Computed values

Calculations on Th5Pt4Cd [Pmmm] with DFT-r2SCAN yield a modulus of rigidity (G) of 25 GPa and a modulus of elasticity of 68 GPa.
With r2SCAN+U, we obtain for the nickel scandium oxide Ni2Sc2O5 [Cmcm] a density of 5.17 g/cm³ and an E_compound − E_competing phases of 83 meV/atom.